According to ωB97M-V/C-PCM//B3LYP-D4, the aqueous GaCl2(H2O)-SbH2 + H3PO4 reaction (Ga–Sb cleavage, GaSb cluster model) (3 extra explicit H2O, [etchant] = 1 M, incoming ligand coordinates to the metal first) (remark: this method missed its lab check; includes the metal's uptake of water; the metal may hold too few waters) has a Gibbs energy of the product complex relative to the separated reactants (25 °C) of 1.7 kJ/mol.
According to HSE06, the (Li_Al + Zn_Al) complex in 2H-AlN (charge -1, spin 1, about Cs symmetry, nucleus: N with 3 Al at 1.83 to 1.85 Å and 1 Li at 1.93 Å, 3.41 Å from the atom with the most spin, mean of 2 alike) has a principal ¹⁴N hyperfine value (smallest in size) of 0.61 MHz, a principal ¹⁴N hyperfine value (middle in size) of 1.39 MHz, a principal ¹⁴N hyperfine value (largest in size) of 4.30 MHz and a core-polarization part of the isotropic ¹⁴N hyperfine coupling of -1.36 MHz.
According to HSE06 on r2SCAN geometries, a Zn atom (bonded to 5 O; 3.71 Å from the defect) at an O vacancy (charge +2; the missing O was bonded to 2 In, 1 Ga and 1 Zn; nearest metals Zn at 2.3 Å, Ga at 2.3 Å, In at 2.4 Å, In at 2.4 Å and Zn at 3.7 Å) in melt-quenched amorphous InGaZnO4 (quench rate 3 K/ps) (remark: such values missed their lab check; a learned potential made the glass) has a quadrupole coupling C_Q of ⁶⁷Zn of -15.0 MHz.
According to rev-vdW-DF2, an ordered monolayer of the phosphonic acid C11H26NO3P (R-PO(OH)2 → RPO3H* + H*, R = 11-aminoundecyl, H* on a surface anion) on bare α-Al2O3(0001) (3.41 molecules per nm², 2 per cell) (remark: protons moved, so the layer isn't quite the equation's product; includes a rearrangement of the surface) has a number of gauche bonds in the tails of 0 per cell, a mean number of bonds to the surface of 2 per molecule and a mean bond length from the molecule's O to the surface's Al of 1.79 Å.
At the RPBE//rev-vdW-DF2 level, CH3(ads) on C54-TiSi2(111) (Si-term., 8.8 Br/nm² preadsorbed) (supercell area of 1.36 nm²) (remark: the same calculation in rev-vdW-DF2 missed its lab check on clean surfaces; the surface itself rearranges; the layer rearranges into a lower form than its reference; the search may have missed a lower arrangement of the layer; may include a further rebuilding of the surface; the layer is metastable) shows an adsorption energy (negative if bound) of -1.54 eV and a change in adsorption energy from the clean surface (positive if weaker) of 0.17 eV.
At the TASK level, a single silicon vacancy near the boundary between SiO2 and (110) Si0.75Ge0.25 epitaxially strained to Si (at a depth of 2.9 Å in the Si0.75Ge0.25 from interface 1, with 2 Ge + 2 Si as nearest neighbors) (remark: one site in one model; includes a wider rearrangement of the stack; its rebonding leaves an atom further out short of a bond; not converged with the cell's size; the same calculation in HSE06 missed its lab check) shows a transition level above valence band of Si0.75Ge0.25 (0/-2) of 0.57 eV.
According to HSE06, Ag_Hf in monoclinic HfO2 (space group P2_1/c, no. 14) (charge +2, spin 1/2, about C1 symmetry, nucleus: Hf with 7 O at 2.01 to 2.28 Å, 2.2 Å from the atom with the most spin, mean of 2 alike) has a net spin on the atom (in its Voronoi cell) of -0.010 electrons, a net p spin on the atom (in its PAW sphere) of -0.001 electrons and a net d spin on the atom (in its PAW sphere) of -0.009 electrons.
According to TASK, V_Si near the Si4O5N2/Si(001) interface (in the silicon, 3.4 Å away from interface 1) (remark: one site in one model; one charge is only metastable; the defect moves or rebonds away from this site; a nearby site is lower; a lower state of another sort isn't counted; the same calculation in HSE06 missed its lab check) has a transition level above valence band of Si (-2/-3) of 1.29 eV.
According to ωB97X-D3(BJ), the transition state of the gas-phase ligand exchange Ni(CH2CHCH2)Cp + SiCl(CH3)3 → NiCpCl + Si(CH2CHCH2)(CH3)3 (singlet PES) has a Si-C distance (forming bond) of 2.18 Å and a Si-C Mayer bond order (forming bond) of 0.49.
At the HSE06 on r2SCAN geometries level, Sn dissolved interstitially in a-SiCN:H with 21% H (charge state +2, EF at midgap, averaged over the lowest-energy site of each cell) (remark: not checked against measurements; the glass is a bond-switching model; the guest binds to a flaw of the glass in some cells; the glass settled further in some cells) shows a solution energy (against a free Sn atom) of -1.23 eV.
At the r2SCAN level, an H atom (neighbours Zn at 1.65 Å (which has 3 O), Zn at 1.70 Å (3 O), Zn at 2.09 Å (2 O); nearest O at 2.63 and 2.64 Å) at an O vacancy holding one H (charge -1; as H on metal; the missing O was bonded to 4 Zn; nearest metals Zn at 1.6 Å, Zn at 1.8 Å, Zn at 2.1 Å, Zn at 2.3 Å and Zn at 3.1 Å) in amorphous Ga-Zn-O with Ga:Zn = 1:5 (remark: such values missed their lab check, which had only other elements; a learned potential made the glass; it may ionize in a larger cell; metals trap two of the electrons, and in HSE06 such forms are almost never as stable as charge +1) shows a quadrupole coupling C_Q of ²H of 0.050 MHz and a field-gradient asymmetry η of 0.87.
According to r2SCAN, Mn on the Ni site at the coincidence interface between NiAl(110) and Ta-terminated TaN(0001) in the WC structure (one impurity atom per 1.51 nm², near-coincidence match of 13:20 surface cells, in-plane rotation 16.1°, misfit accommodated by straining TaN 1.5% and -0.6%) (remark: this method missed its lab check; an idealized interface, with no sites tried inside the TaN; the host has moments that may be an artifact; the conductor would break within itself first) has a Rice-Wang change in the work of separation per solute atom (negative if embrittling) (solute on the NiAl fracture surface) of -0.06 eV and a change in the work of separation per area (solute on the NiAl fracture surface) of -0.01 J/m².
At the PBEsol level, the band of the C-C stretch of CH bonded to two C and Ru (mixed with the bend of CH bonded to two C and Ru; C-C stretch of CH2 bonded to two C; the highest in wavenumber of 4 such; one mode per cell) at the reacting site after the step Ru(EtCp)2 → C14H17Ru* + H* (Ru(EtCp)2 dissociates at a C-H bond of an ethyl's CH3) on Ir(111) covered by a quarter monolayer of fcc-hollow O in a (2×2) structure (1.0 nm² surface cell) (remark: not checked against measurements; the product may have lower forms) shows an infrared intensity (per cell, field normal to the surface) of 0.4 km/mol.
According to ωB97M-V//ωB97X-D3(BJ), a reaction intermediate of Ru(CH2CHCH2)2 + SiH2Cl2 → Ru(CH2CHCH2)2(SiH2Cl)Cl (oxidative addition, gas phase) (singlet, with both the reactant and the product bonds) (remark: not checked against measurements) has an enthalpy at 298 K relative to the separated reactants of -145.6 kJ/mol.
According to harmonic transition-state theory on optB88-vdW//rev-vdW-DF2, surface decomposition of CH2C(O)CHCC* to CH2CCHCC* + O* on the Al termination of NiAl(100) (remark: the same calculation in rev-vdW-DF2 missed its lab check on barriers; no saddle was found on the path) has a log10 of the forward rate constant in s⁻¹ (200 °C) of 6.3, a log10 of the forward rate constant in s⁻¹ (300 °C) of 7.7, a log10 of the forward rate constant in s⁻¹ (400 °C) of 8.6 and a log10 of the backward rate constant in s⁻¹ (300 °C, per site at unit coverages) of 4.1.
At the r2SCAN level, the (As_Si + Pt_Si) complex in c-Si (global-minimum configuration found for each charge state) shows a relaxation volume (charge +1, Fermi level at the valence band top) of 0.5 Å³, a relaxation volume (charge +1, Fermi level at the conduction band bottom) of -2.3 Å³, a slope of the formation energy with tensile biaxial strain in the (001) plane (charge +1, Fermi level at the valence band top) of -4 meV/%, a slope of the formation energy with tensile strain under uniaxial stress along [110] (charge +1, Fermi level at the valence band top, minimum over orientations) of -64 meV/% and a slope of the formation energy with tensile strain under uniaxial stress along [110] (charge +1, Fermi level at the valence band top, maximum over orientations) of 61 meV/%.